DFT results

ZrGe2O6 (Pbcn, no. 60) / DD-RSH-CAM with spin-orbit coupling / calculated excess of the least direct gap over the band gap by DD-RSH-CAM: 0.00 eV
ZnMg3Y4 (P4/mmm, no. 123) / r2SCAN+rVV10 / largest atomic moment: 0.12 μB / magnetisation: 0.02 T / size of the spin polarisation at Fermi level: 4 %
Zn3Ni (I4/mmm, no. 139) / DFT-r2SCAN / energy of formation: -0.2 eV per atom
Ga7InAg8Te8S8 (P1, no. 1) / evGW0 / calculated band gap: 1.8 eV